We ran HSE06 on ordered InSb2O4Br0.5Cl0.5 (space group I4/mmm, no. 139) and found that its median of the optical transition energies is 6.790 eV.
When the potassium scandium telluride KScTe4 (space group P4/nbm, no. 125) is calculated with LDA, the computed electronic band gap is 0.0 eV.
When intermetallic V4CrIr5(101) surface (space group P4/mmm, no. 123) (10.7-Å-thick slab) is calculated with r²SCAN, the vacuum work function is 4.4 eV.
When Cs2MnCl4Br2 (space group I4/mmm) is calculated with PBEsol, the mean atomic volume is 30 Å^3/atom.
When a sulfur atom occupying a selenium lattice site (next to 1 Pb and 5 Sn) in lead tin selenide PbSn3Se4 (space group Cmmm, no. 65) (site fraction 1/16) is calculated with r2SCAN+rVV10 (remark: doubtful: it includes the strain energy of another functional's geometry), the ΔE_sub is 0.0 eV.
When SrFeO2Cl(010) surface (space group C2/m, no. 12) (7.8-Å-thick slab) is calculated with r²SCAN (remark: not the ground state), the ionisation energy is 4.4 eV.
We ran PBEsol on Ta2Nb3VC3 (space group P3m1) and found that its density of electronic states g(E) within roughly 0.4 eV on either side of the Fermi level is 0.472 states/eV per atom.
When Mg2BN2Br(001) surface (space group C2/c, no. 15) (12.2-Å-thick slab) is calculated with LDA, the surface energy σ is 0.6 J/m^2.
We ran SCAN+rVV10 on Hf4TeSe3H4I4 (space group R3m) (remark: doubtful: it includes the strain energy of another functional's geometry) and found that its formation energy is -1.1 eV/atom.
When a (001)-oriented surface of yttrium molybdenum oxide YMoO3 (space group Pnma, no. 62) (10.4-Å-thick slab) is calculated with PBEsol+DMFT (remark: not the ground state), the long-time d-shell moment in the paramagnet (maximum over sites) is 2.641 μ_B and the maximum instantaneous local moment of a d shell is 2.843 μ_B.
When a lead atom occupying a vanadium lattice site in ordered Zr0.5Ti1.5VC3 (space group C2/m, no. 12) (site fraction 1/6) is calculated with PET-OMat-S (machine-learned potential), the ΔE_sub is 7.8 eV.
When a (100)-oriented surface of titanium iridium silicide Ti2IrSi2 (space group P4/mbm, no. 127) (12.2-Å-thick slab) is calculated with HISS, the vacuum work function is 4.3 eV.
We ran r2SCAN+SOC on the magnesium mercury selenide MgHg2Se3 (space group Imm2, no. 44) and found that its computed electronic band gap is 0.4 eV.
We ran HSE06 on a (001) thin film of bismuth aluminum oxide BiAlO3 (roughly 10 angstroms thick, using the ordered phase's crystallographic axes, outermost bismuth atoms replaced by lanthanum) and found that its computed electronic band gap is 4.3 eV.
When La3Cu4P4O2(101) surface (space group I4/mmm, no. 139) (7.9-Å-thick slab) is calculated with N12, the computed electronic band gap is 0.0 eV.
We ran r2SCAN+D3(BJ)-ATM on the scandium molybdenum oxide Sc2MoO6 (space group P4_2/mnm, no. 136) (remark: doubtful) and found that its effective mass of electrons is 3.49 m₀.
When the neutral cobalt vacancy (next to 6 Al, 6 Co and 2 Ge) in cobalt aluminum germanide Co4Al3Ge (space group Pmmm, no. 47) (supercell of 32 atoms) is calculated with r²SCAN (remark: doubtful), the average outward movement of the atoms coordinating the defect site is -0.016 Å and the maximum change in position of a host atom is 0.083 Å.
When a mercury atom occupying a zinc lattice site (site 1 of 2) in intermetallic HfAu5Zn4 (space group P4/mmm, no. 123) (site fraction 1/16) is calculated with MACE-MPA-0 (machine-learned potential), the ΔE_sub is 0.8 eV.
When a cadmium atom occupying a nickel lattice site in strontium lanthanum nickel oxide SrLaNiO4 (space group I4mm, no. 107) (site fraction 1/5) is calculated with r²SCAN, the density of electronic states g(E) within roughly 0.4 eV on either side of the Fermi level is 0.102 states/eV per atom, the spin polarisation in the vicinity of the Fermi level is 95.71 %, the net spin magnetisation per cell is 3 μ_B and the maximum site-projected spin moment is 0.788 μ_B.
We ran PBEsol+SOC on a europium atom occupying a lanthanum lattice site in barium lanthanum tantalum oxide Ba2LaTaO6 (space group R-3, no. 148) (site fraction 1/4) and found that its net spin magnetisation per cell is 5.959 μ_B, its maximum site-projected spin moment is 5.949 μ_B and its largest single-atom μ_orb (magnitude) is 1.293 μ_B.
We ran HLE16 on Al substituting for Bi (site 1 of 2) in rhombohedral BaBiO3 (space group R-3) (1 in 8) and found that its computed maximum gap around the Fermi energy is 1.084 eV and its computed occupied-unoccupied gap is 0.000 eV.
When a boron atom occupying an aluminum lattice site in rhombohedral LaAlO3 (site fraction 1/8) is calculated with r2SCAN+rVV10, the ΔE_sub is 4.3 eV.
When the neutral lithium interstitial in MnAt2 (space group C2/m, no. 12) (supercell of 36 atoms) is calculated with optB88-vdW (remark: doubtful), the net spin magnetisation per cell is 0.007 μ_B and the maximum site-projected spin moment is 4.236 μ_B.
When intermetallic MgY2Cu2 (space group P4/mbm, no. 127) is calculated with r²SCAN, the formation energy is -0.2 eV/atom.